Task: estimate the r2SCAN+rVV10 result for BiRh4Mn3 [Im-3m, #229].
Answer: E_f -0.34 eV atom⁻¹

Q: What does DFT-PBE give for NdScSe3 [Pnma]?
A: The E_f is -1.81 eV atom⁻¹.

Q: What does r2SCAN+rVV10 give for Pd3As5Br21 [P-1, #2]?
A: The mean atomic volume is 31.4 Å3/atom.

Q: What does r2SCAN+rVV10 give for BiAsPoO2 [P2_1/c, #14]?
A: The magnetic moment is 0.00 Bohr magnetons per atom.

Q: What does DFT-PBE give for NaHF2 [I-4m2] (no spin)?
A: The E_f is -2.19 eV atom⁻¹.
Experimentally, NaHF2 (R-3m) has a formation enthalpy of -920.27 kJ/mol (298 K).

Q: What does r2SCAN+U give for VCo2O4 [I4_1/amd, #141]?
A: The ΔE vs. competing phases is 47 meV atom⁻¹.

Q: What does DFT-r2SCAN give for Cu2AgAcRa2O7 [Pmmm, #47]?
A: The E_f is -1.85 eV atom⁻¹.

Task: estimate the DFT-r2SCAN result for NaTiO4B [P-6c2, #188].
Answer: mean atomic volume 11.4 Å3/atom

Q: What does DFT-r2SCAN give for CdLuKF6 [P-3, #147]?
A: The mean atomic volume is 13.5 Å3/atom.

Q: What does DFT-r2SCAN give for monoclinic YO2H?
A: The mean atomic volume is 11.0 Å3/atom.

Q: What does DFT-r2SCAN give for ZrSc2CaN4 [I4/mmm, #139]?
A: The theoretical density is 4.69 g/cm3, the ΔE vs. competing phases is 92 meV atom⁻¹ and the cohesive energy of the solid is 6.25 eV atom⁻¹.

Task: estimate the r2SCAN+U result for CrKOF4 [I4, #79].
Answer: E_f -2.55 eV atom⁻¹